AgAuS (P21/m) by rVV10 → electron effective mass 0.14 m_e
K6O2Se (P-31m) by MVS → electron effective mass 0.44 m_e
ordered Mg0.25Hg0.125Zn0.625Se (P3m1) by DFT-r2SCAN → electron effective mass 0.14 m_e
MgPb2S2Se (Immm) by DFT-r2SCAN → electron effective mass 0.25 m_e
Ca4Nb2S9 (P63/m) by DFT-r2SCAN → electron effective mass 0.84 m_e
RbNaMgCl4 (I4mm) by OFR2 → electron effective mass 0.43 m_e
ScAlPAs (R3m) by DFT-r2SCAN → electron effective mass 1.69 m_e
CdSb2 (Pna21) by EV93 → electron effective mass 0.14 m_e
Bi2ScAlO6 (R3) by MS1 → electron effective mass 0.54 m_e
K4SiGeP4 (I222) by DFT-r2SCAN → electron effective mass 1.01 m_e
K5PS (P4/mmm) by DFT-r2SCAN → electron effective mass 0.26 m_e
NaLiHgSiSe4 (I-4) by r²SCAN+D3(BJ)-ATM → electron effective mass 0.19 m_e
Mg4Sb2O (I4/mmm) by DFT-r2SCAN → electron effective mass 0.25 m_e
Ra3SrCa2Se3Te3 (Cm) by N12 (remark: doubtful) → electron effective mass 0.41 m_e
La2LuAlO6 (P21/c) by DFT-PBEsol (remark: doubtful: two programs disagree under PBEsol) → electron effective mass 2.61 m_e
Sr2YAgS4 (P2/m) by DFT-PBEsol → electron effective mass 0.46 m_e
ordered Si0.5Ge0.5Se2O6 (P-1) by optPBE-vdW (remark: doubtful) → electron effective mass 1.36 m_e
RhSc3S6 (R-3) by WC → electron effective mass 0.97 m_e
Zr2SnPtS8 (P3m1) by DFT-r2SCAN → electron effective mass 0.63 m_e
CaZnAsH (R-3m) by N12 → electron effective mass 0.44 m_e
TlInTeS4 (I-4) by EV93 → electron effective mass 0.59 m_e
K2SCl6 (C2/m) by HLE17 (remark: doubtful) → electron effective mass 0.72 m_e
Zn3Zr2TiN6 (C2/m) by DFT-PBEsol (remark: doubtful) → electron effective mass 0.80 m_e
ordered In0.25Al0.75P0.75Sb0.25 (P3m1) by rVV10 (remark: doubtful: the gap is so narrow that the bands may be inverted) → electron effective mass 0.15 m_e
ordered Ga0.5Al0.5As0.75Sb0.25 (Cmm2) by DFT-r2SCAN → electron effective mass 0.10 m_e
KYIn2Cl6 (R3) by DFT-r2SCAN (remark: doubtful: two programs disagree under PBEsol) → electron effective mass 0.99 m_e
K3PS3 (R3m) by DFT-r2SCAN (remark: doubtful) → electron effective mass 1.13 m_e
Sr2MnTeO6 (I4/m) by DFT-HSE06 (remark: not the ground state) → electron effective mass 0.38 m_e
Ca4PCl5 (C2/m) by DFT-r2SCAN → electron effective mass 0.57 m_e
Ba4Hf3SnO12 (P4/mmm) by AK13 → electron effective mass 0.62 m_e
SrRuHgH6 (R3m) by DFT-PBEsol (remark: doubtful) → electron effective mass 1.09 m_e
Pb5ZnSe2Te4 (P3m1) by r²SCAN+SOC → electron effective mass 0.48 m_e